At the HSE06 on r2SCAN geometries level, an O atom (bonded to 1 In and 2 Ga; 3.54 Å from the defect) at interstitial H (charge -1; as a hydroxyl; nearest metals Ga at 2.4 Å, In at 2.5 Å, Ga at 2.6 Å, In at 2.6 Å and In at 2.7 Å) in non-crystalline In-Ga oxide of metal composition In:Ga = 2:1 (remark: such values missed their lab check; a learned potential made the glass; metals trap two of the electrons, and in HSE06 such forms are almost never as stable as charge +1) shows a ¹⁷O QCC (C_Q) of -4.17 MHz.